Calculations on La8PdGe5 (I-4) with r2SCAN yield an average volume of lanthanum atoms by Bader partitioning of 25.0 Å³, an average volume of palladium atoms by Bader partitioning of 33.6 Å³ and an average volume of germanium atoms by Bader partitioning of 35.3 Å³.
With r2SCAN, we obtain for Cm2S3 (Pnma, #62) a mean atomic basin volume of curium from Bader analysis of 19.1 Å³ and an average volume of sulfur atoms by Bader partitioning of 25.5 Å³.
Calculations on Rb2Ni3Se4 (Fddd) with r2SCAN yield an average volume of rubidium atoms by Bader partitioning of 28.2 Å³, an average volume of nickel atoms by Bader partitioning of 15.1 Å³ and an average volume of selenium atoms by Bader partitioning of 30.7 Å³.
With r2SCAN+rVV10, we obtain for CdPb2Br6 (P-3, #147) an average volume of lead atoms by Bader partitioning of 26.6 Å³, an average volume of cadmium atoms by Bader partitioning of 17.3 Å³ and an average volume of bromine atoms by Bader partitioning of 35.1 Å³.
Calculations on Ga3Ir2Sc (Cmcm, #63) with r2SCAN yield an average volume of scandium atoms by Bader partitioning of 11.7 Å³, an average volume of iridium atoms by Bader partitioning of 21.8 Å³ and an average volume of gallium atoms by Bader partitioning of 14.7 Å³.
With r2SCAN, we obtain for PdZr2Sb (P21/m, #11) an average volume of zirconium atoms by Bader partitioning of 15.9 Å³, an average volume of palladium atoms by Bader partitioning of 24.6 Å³ and an average volume of antimony atoms by Bader partitioning of 28.4 Å³.
With r2SCAN, we obtain for In3Mo2V4C3 (C2/c, #15) an average volume of vanadium atoms by Bader partitioning of 10.0 Å³, an average volume of molybdenum atoms by Bader partitioning of 14.7 Å³, an average volume of indium atoms by Bader partitioning of 21.2 Å³ and an average volume of carbon atoms by Bader partitioning of 10.6 Å³.
Calculations on NbZrSi (Pnma, #62) with r2SCAN yield an average volume of zirconium atoms by Bader partitioning of 15.2 Å³, an average volume of niobium atoms by Bader partitioning of 17.7 Å³ and an average volume of silicon atoms by Bader partitioning of 21.3 Å³.
Calculations on Pt12NiFe6 (R-3, #148) with r2SCAN yield an average volume of iron atoms by Bader partitioning of 9.9 Å³, an average volume of nickel atoms by Bader partitioning of 10.4 Å³ and an average volume of platinum atoms by Bader partitioning of 16.9 Å³.
Calculations on Zn4Co (I4/mmm, #139) with r2SCAN yield an average volume of cobalt atoms by Bader partitioning of 12.6 Å³ and an average volume of zinc atoms by Bader partitioning of 13.4 Å³.
With r2SCAN, we obtain for Ba2Pd6Bi (C2/m) an average volume of barium atoms by Bader partitioning of 24.3 Å³, an average volume of palladium atoms by Bader partitioning of 20.8 Å³ and an average volume of bismuth atoms by Bader partitioning of 24.8 Å³.
Calculations on Ag5CuY6 (Immm, #71) with r2SCAN yield an average volume of yttrium atoms by Bader partitioning of 17.2 Å³, an average volume of copper atoms by Bader partitioning of 26.8 Å³ and an average volume of silver atoms by Bader partitioning of 30.0 Å³.
Calculations on RaTeF (C2/m, #12) with r2SCAN+rVV10 yield an average volume of radium atoms by Bader partitioning of 29.5 Å³, an average volume of tellurium atoms by Bader partitioning of 43.9 Å³ and an average volume of fluorine atoms by Bader partitioning of 15.2 Å³.
Calculations on MnRb3H5 (I4/mcm, #140) with r2SCAN yield an average volume of rubidium atoms by Bader partitioning of 29.7 Å³, an average volume of manganese atoms by Bader partitioning of 18.4 Å³ and an average volume of hydrogen atoms by Bader partitioning of 16.2 Å³.
Calculations on β-BiF3 with r2SCAN yield an average volume of bismuth atoms by Bader partitioning of 15.7 Å³ and an average volume of fluorine atoms by Bader partitioning of 13.3 Å³.
Calculations on Ga2Ti7 (P-3m1, #164) with r2SCAN yield an average volume of titanium atoms by Bader partitioning of 14.7 Å³ and an average volume of gallium atoms by Bader partitioning of 22.7 Å³.
Calculations on ZnPtRh (Pm, #6) with r2SCAN yield an average volume of rhodium atoms by Bader partitioning of 14.8 Å³, an average volume of platinum atoms by Bader partitioning of 17.1 Å³ and an average volume of zinc atoms by Bader partitioning of 10.2 Å³.
With r2SCAN+rVV10, we obtain for Sb2AsS2 (C2/m, #12) an average volume of antimony atoms by Bader partitioning of 23.5 Å³, an average volume of arsenic atoms by Bader partitioning of 25.0 Å³ and an average volume of sulfur atoms by Bader partitioning of 25.4 Å³.
With r2SCAN, we obtain for SnPt6Y2 (C2/m, #12) an average volume of yttrium atoms by Bader partitioning of 14.6 Å³, an average volume of platinum atoms by Bader partitioning of 20.9 Å³ and an average volume of tin atoms by Bader partitioning of 15.4 Å³.
With r2SCAN+rVV10, we obtain for KGdMnS3 (Cmcm) an average volume of potassium atoms by Bader partitioning of 21.5 Å³, an average volume of gadolinium atoms by Bader partitioning of 16.5 Å³, an average volume of manganese atoms by Bader partitioning of 13.0 Å³ and an average volume of sulfur atoms by Bader partitioning of 32.8 Å³.
Calculations on Al2Zn3S6 (R3, #146) with r2SCAN yield an average volume of zinc atoms by Bader partitioning of 13.0 Å³, an average volume of aluminum atoms by Bader partitioning of 5.3 Å³ and an average volume of sulfur atoms by Bader partitioning of 29.7 Å³.
With r2SCAN, we obtain for Al3Au4Sc (R-3m, #166) an average volume of scandium atoms by Bader partitioning of 10.9 Å³, an average volume of gold atoms by Bader partitioning of 25.6 Å³ and an average volume of aluminum atoms by Bader partitioning of 7.7 Å³.
With r2SCAN, we obtain for Al2HfO5 (Cmcm) an average volume of aluminum atoms by Bader partitioning of 3.3 Å³, an average volume of hafnium atoms by Bader partitioning of 10.4 Å³ and an average volume of oxygen atoms by Bader partitioning of 14.3 Å³.
With r2SCAN, we obtain for GaCo2Tb6 (Immm, #71) an average volume of terbium atoms by Bader partitioning of 22.8 Å³, an average volume of cobalt atoms by Bader partitioning of 23.8 Å³ and an average volume of gallium atoms by Bader partitioning of 34.6 Å³.